{"compound": "TiSi2", "space_group": "Cmcm", "system": "K migration by the vacancy mechanism, on Si's site, paired with a vacancy of Si, axes a < c < b", "method": "r2SCAN", "Bader charge on K at the saddle point [e]": 0.49, "magnetic moment of K at the transition state [μ_B]": 0, "relaxation volume at the saddle point [Å^3]": 14.1, "closest K-Si contact in the saddle-point configuration [Å]": 2.69, "closest K-Ti contact in the saddle-point configuration [Å]": 2.71}